Calculated properties

Sn substituting for Al at the Σ3 (111)[1-10] symmetric tilt grain boundary in RuAl with the CsCl structure (most favorable segregation site, 1 solute per 0.62 nm²) was studied in r2SCAN, where its nearest Ru neighbour distance from the Sn solute equals 2.70 Å, its nearest Al neighbour distance from the Sn solute equals 3.15 Å, its Bader charge on the Sn solute atom equals 0.60 e and its tin solute atomic volume from Voronoi analysis equals 16.7 Å³.